| crystal | space group | case | theory | remark | result |
|---|---|---|---|---|---|
| WMoS4 | Pm | - | PBE+D3(BJ) | - | shortest center-to-vertex distance in the Mo coordination polyhedron 2.401 Å; distance from molybdenum to the furthest atom in its first coordination sphere 2.407 Å |
| orthorhombic Al4 Co2 Mn1 Ni1 | Cmmm, #65 | Cmmm ordered phase, 71% dissimilar pairs | SevenNet-l3i5 (machine-learned potential) | - | incompressibility 166 GPa |
| hexagonal Pb1 Sn1 Sr1 | P6_3/mmc, #194 | - | PBEsol | - | average volume per atom 33.5 Å3/atom |
| hexagonal-diamond Ge | P6_3/mmc, #194 | - | PBEsol | doubtful: the k-mesh, or the interpolation on it, may be too coarse | lowest zone-centre optic mode frequency (negative when imaginary) 49.03 cm-1 |
| tetragonal Bi2 Pb1 Te4 | I-4m2, #119 | - | PBE | - | average volume per atom 37.2 Å3/atom |
| monoclinic La1 Mn5 O15 Sr4 | C2/m, #12 | - | PBE+U | - | average volume per atom 11.7 Å3/atom |
| trigonal Mg1 Te3 Zn2 | P3m1, #156 | - | revPBE | doubtful: it includes the strain energy of another functional's geometry | enthalpy of formation -0.60 eV atom⁻¹ |
| orthorhombic Ge3 Si5 | Amm2, #38 | - | GFN1-xTB (tight binding) | without LO-TO splitting | top zone-centre optical mode 436 cm-1 |
| orthorhombic Ge2 Hf1 Si2 Ti3 | Pmmm, #47 | - | PBE | - | enthalpy of formation -0.45 eV atom⁻¹ |
| tetragonal Ge1 Hf1 N2 | P4/mmm, #123 | - | PBE | - | electronic density of states near the Fermi level (within about 0.2 eV) 0.355 states/eV per atom; Fermi velocity averaged over the Fermi surface 6.999 10⁵ m/s |
| Ca2IrO4 | Cmce | - | r²SCAN | - | electronic density of states near the Fermi level (within about 0.4 eV) 0.476 states/eV per atom |
| Sb2 Se2 Te1 | - | ultrathin sheet | LDA | without LO-TO splitting | top zone-centre optical mode 201 cm-1 |
| tetragonal Al2 La1 O6 Y1 | I-42m, #121 | ε_biax = +1.6% in the (001) plane | MACE-MPA-0 (machine-learned potential) | - | average volume per atom 11.0 Å3/atom |
| HfZr2CN2 | C2/m | - | PBEsol | - | enthalpy of formation -1.67 eV atom⁻¹ |
| Mo1 S2 | - | ultrathin sheet | r²SCAN | - | electron affinity χ 4.45 eV |
| rhombohedral Mg1 Se2 Sr1 | R-3m, #166 | - | PBEsol | - | elastic-constant Debye temperature TD 294.1 K |